Task: estimate the ωB97X-D3(BJ) result for gaseous Mo((CH3)3CNH)((CH3)3CN)(SiH3)Cl2.
Answer: μ$_{tot}$ 6.04 D

Q: What does rev-vdW-DF2 give for gaseous CB4F6O (SMILES [O+]#C[B-](B(F)F)(B(F)F)B(F)F) (from the crystal with space group P21/c, 8 formula units per primitive cell)?
A: The total dipole moment μ$_{tot}$ is 1.98 D, the lowest harmonic wavenumber is 32 cm-1, the mean r(B–F) is 1.336 Å, the mean r(B–C) is 1.488 Å and the mean B-B bond length is 1.706 Å.

Q: What does ωB97X-D3(BJ) give for gaseous NbH2(HCOO)Cp2?
A: The μ$_{tot}$ is 3.92 D.

Task: estimate the rev-vdW-DF2 result for gaseous Y(C17H29)2(BH4) (C17H29 has SMILES CC(C)(C)c1cc(C(C)(C)C)[c-](C(C)(C)C)c1) (from the crystal with space group C2/c, 2 formula units per primitive cell, hypothetical packing copied from the Tm analogue).
Answer: total dipole moment μ$_{tot}$ 3.89 D, mean r(Y–C) 2.675 Å and mean r(Y–B) 2.676 Å

Task: estimate the rev-vdW-DF2 result for gaseous Sc(thd)3 (from the crystal with space group C2/c, 4 formula units per primitive cell, an ordered model of a disordered crystal).
Answer: total dipole moment μ$_{tot}$ 1.42 D, lowest harmonic wavenumber 12 cm-1 and mean r(Sc–O) 2.093 Å

Q: What does ωB97M-V without VV10//ωB97X-D3(BJ) give for gaseous PCl2(hmds) (name: (bis(trimethylsilyl)amino)dichlorophosphine)?
A: The μ$_{tot}$ is 3.35 D.

Task: estimate the ωB97X-D3(BJ) result for gaseous Ru(acac)(OOH)(CO)2 (acac: acetylacetonate).
Answer: μ$_{tot}$ 4.86 D

Task: estimate the ωB97X-D3(BJ) result for gaseous Nb(SiH2ClNC(CH3)3)(N(CH3)2)3Cl.
Answer: μ$_{tot}$ 2.53 D